First-principles data

According to HSE06 on r2SCAN+rVV10 geometries, a GaS monolayer on a polar CuBiP$_2$S$_6$ monolayer (√3×√3 on 1×1 cells, rotated by 30°, the polar layer strained to fit, the polar layer's dipole away from GaS, which lies on its side without the Cu) (remark: not checked against measurements) has a valence band edge of GaS relative to the vacuum below the polar layer of -6.417 eV, a conduction band offset (GaS's edge minus the polar layer's) of 0.208 eV and a conduction band edge of GaS relative to the vacuum below the polar layer of -3.324 eV.